First-principles data

According to DFT (r2SCAN), Co7Ni9 in Pm-3m, #221 has a mean Bader charge on cobalt atoms of 0.17 e and a mean Bader charge on nickel atoms of -0.14 e.

According to r2SCAN+rVV10, Y6AlSe4 in Cmcm has a mean Bader charge on yttrium atoms of 1.48 e, a mean Bader charge on aluminum atoms of -2.38 e and a mean Bader charge on selenium atoms of -1.63 e.

At the r2SCAN+U+rVV10 level, Ag3MnBr2Cl6 in P-1 shows a mean Bader charge on silver atoms of 0.73 e, a mean Bader charge on manganese atoms of 1.59 e, a mean Bader charge on bromine atoms of -0.31 e and a mean Bader charge on chlorine atoms of -0.52 e.

According to r2SCAN+rVV10, Cs2PaNpSe4 in P2/m, #10 has a mean Bader charge on cesium atoms of 0.75 e, a mean Bader charge on protactinium atoms of 1.95 e, a mean Bader charge on neptunium atoms of 1.72 e and a mean Bader charge on selenium atoms of -1.29 e.

According to DFT (r2SCAN), Sc3Ir in Cmcm, #63 has a mean Bader charge on scandium atoms of 1.07 e.

At the DFT (r2SCAN) level, Sc8Cu2Al in C2/m, #12 shows a mean Bader charge on scandium atoms of 0.77 e.

According to DFT (r2SCAN), Nb2VPd9 in P4/mmm, #123 has a mean Bader charge on niobium atoms of 1.49 e, a mean Bader charge on vanadium atoms of 1.17 e and a mean Bader charge on palladium atoms of -0.46 e.

At the DFT (r2SCAN) level, Y5Co2Al in I4/mcm, #140 shows a mean Bader charge on yttrium atoms of 1.29 e, a mean Bader charge on cobalt atoms of -1.97 e and a mean Bader charge on aluminum atoms of -2.50 e.